VPd5Au2 (I4/mmm), (100) surface, 3.9 Å film / r2SCAN (remark: doubtful: it includes the strain energy of another functional's geometry) / specific surface energy: 1.5 J m⁻²
(110)-oriented P2 Sc1 Zr1 surface (P4/mmm, no. 123), 7.9 Å film / LDA+SOC (remark: doubtful: it includes the strain energy of another functional's geometry) / specific surface energy: 1.0 J m⁻²
(11-20)-oriented As2 Hf1 Mg1 surface (R3m, no. 160), 7.6 Å film / PET-OMAD-S (machine-learned potential) / specific surface energy: 1.0 J m⁻²
(10-10)-oriented Ge2 Pd3 Si1 Ti3 surface (P-62m, no. 189), 5.7 Å film / r2SCAN / specific surface energy: 2.1 J m⁻²
Co2Ni3Al2 (C2/m), (110) surface, 9.8 Å film / MACE-MPA-0 (machine-learned potential) / specific surface energy: 2.2 J m⁻²
(110)-oriented Ag1 Mg2 Y1 surface (F-43m, no. 216), 5.0 Å film / HSEsol+SOC (remark: doubtful: it includes the strain energy of another functional's geometry) / specific surface energy: 1.0 J m⁻²
(11-20)-oriented 4H hexagonal Ag surface, 7.2 Å film / r²SCAN+D3(BJ) / specific surface energy: 1.4 J m⁻²; vs experimental value: Ag (Fm-3m): mean surface energy = 1.14 J/m² (crystal-vapour)
(11-20)-oriented Au1 Bi2 Cu3 Sn2 surface (P3m1, no. 156), 6.4 Å film / r2SCAN / specific surface energy: 0.7 J m⁻²
(100)-oriented Ga1 Ni4 Ta1 surface (C2/m, no. 12), 8.5 Å film / vdW-DF3-opt1 (remark: doubtful: it includes the strain energy of another functional's geometry) / specific surface energy: 2.1 J m⁻²
(11-20)-oriented Au2 Sb1 Sn1 surface (R-3m, no. 166), 14.2 Å film / PBEsol / specific surface energy: 0.7 J m⁻²
(110)-oriented Au4 Si1 surface (I-42m, no. 121), 12.0 Å film / HSE06 (remark: doubtful: it includes the strain energy of another functional's geometry) / specific surface energy: 0.9 J m⁻²
(100)-oriented beta-SrHfS3 surface, 10.6 Å film / HISS+SOC (remark: doubtful: it includes the strain energy of another functional's geometry) / specific surface energy: 0.7 J m⁻²
(100)-oriented Mo2 Ni1 Ru1 surface (I4/mmm, no. 139), 7.6 Å film / PBEsol / specific surface energy: 3.2 J m⁻²
(110)-oriented Ba1 Bi1 Cd1 P1 Sr1 surface (Cmc2_1, no. 36), 13.3 Å film / SCAN (remark: doubtful: it includes the strain energy of another functional's geometry) / specific surface energy: 0.7 J m⁻²
(010)-oriented In2 N3 Sc1 surface (Immm, no. 71), 9.3 Å film / r2SCAN / specific surface energy: 1.0 J m⁻²
(010)-oriented Cd1 Hg4 S2 Se3 surface (Imm2, no. 44), 8.5 Å film / SOGGA (remark: doubtful: it includes the strain energy of another functional's geometry) / specific surface energy: 0.2 J m⁻²
(100)-oriented Ir4 Ru5 surface (I4/mmm, no. 139), 8.0 Å film / r2SCAN / specific surface energy: 3.2 J m⁻²
(11-20)-oriented Bi1 C1 Hf2 surface (P6_3/mmc, no. 194), 5.1 Å film / SevenNet-0 (machine-learned potential) / specific surface energy: 1.4 J m⁻²
BaCuSb (P63/mmc), (11-20) surface, 9.1 Å film / r²SCAN+D3(BJ) / specific surface energy: 0.8 J m⁻²
(101)-oriented Au2 Ru1 Y3 surface (P4/mmm, no. 123), 9.9 Å film / r2SCAN / specific surface energy: 1.4 J m⁻²
(010)-oriented Hg2 Se4 Te1 Zn3 surface (R3m, no. 160), 8.4 Å film / LDA (remark: doubtful: it includes the strain energy of another functional's geometry) / specific surface energy: 0.3 J m⁻²
Y2PtIn (P4/mmm), (110) surface, 10.0 Å film / r²SCAN+SOC / specific surface energy: 1.0 J m⁻²
(110)-oriented N4 V3 W3 surface (P4mm, no. 99), 8.2 Å film / r2SCAN / specific surface energy: 1.8 J m⁻²
(110)-oriented Au3 Ni1 surface (P4/mmm, no. 123), 10.2 Å film / vdW-DF3-opt1 (remark: doubtful: it includes the strain energy of another functional's geometry) / specific surface energy: 1.5 J m⁻²
(100)-oriented Ir1 Ni1 surface (I4_1/amd, no. 141), 7.3 Å film / PBEsol / specific surface energy: 3.0 J m⁻²
(11-20)-oriented Cu2 Hf1 surface (P6/mmm, no. 191), 6.3 Å film / PET-OMat-S (machine-learned potential) / specific surface energy: 1.8 J m⁻²
Li2SrAsH (Cmcm), (100) surface, 4.2 Å film / PBEsol / specific surface energy: 0.7 J m⁻²
(001)-oriented Au1 Ca4 Pt1 surface (C2/c, no. 15), 10.9 Å film / r2SCAN / specific surface energy: 0.7 J m⁻²
(100)-oriented Ag3 Hf1 surface (P4/nmm, no. 129), 4.8 Å film / PBEsol / specific surface energy: 1.5 J m⁻²
Au4Sn2Bi3 (C2/m), (110) surface, 7.9 Å film / HSE06 (remark: doubtful: it includes the strain energy of another functional's geometry) / specific surface energy: 0.4 J m⁻²
(100)-oriented low-temperature triclinic IrTe2 surface, 9.1 Å film / PET-OMat-S (machine-learned potential) / specific surface energy: 0.7 J m⁻²
(001)-oriented Au9 Mg2 surface (C2/m, no. 12), 18.7 Å film / SevenNet-0 (machine-learned potential) / specific surface energy: 0.8 J m⁻²